Compound, Case, Theory, Remark, Result
bare non-crystalline InGaZnO4, "surface O atom (bonded to Ga and In, and to Ga of the adsorbate; 0.2 Å below the adsorbate-free surface's top heavy atom) beside reacted GaMe3 (split into C2H6Ga (on O) and CH3 (on Ga)), θ = 0.86 nm⁻²", r²SCAN ΔSCF on r²SCAN+rVV10 geometries, "its lab check passed, but had no case like this; one small patch, and a learned potential made the glass; other products may be lower", "O 1s binding energy (referenced to the vacuum level of the adsorbate-free surface, calibrated to one measured line) 536.86 eV; O 1s chemical shift referenced to the substrate's own O 1s line 0.82 eV; initial-state component of the O 1s binding energy shift with respect to the substrate line 0.62 eV; O 1s final-state shift vs. the substrate line 0.20 eV"
amorphous Ta2O5 surface at a coverage of 4.7 OH per nm², "O atom (in Cl2HHfO; bonded to H and Hf; accepting an H bond from O) of the adsorbed product of the step O-HfCl3* + H2O → O-HfCl2(OH)* + HCl (earlier: HfCl4 binds at O-H and loses Cl as HCl), θ = 0.79 nm⁻²", PBEsol ΔSCF on r²SCAN+rVV10 geometries, "its lab check passed, but had no case like this; one small patch, and a learned potential made the glass; the surface is metastable, as it has a lower form; the product may have lower forms", "O 1s binding energy (referenced to the vacuum level of the adsorbate-free surface, calibrated to one measured line) 536.18 eV; O 1s chemical shift referenced to the substrate's own O 1s line 0.83 eV"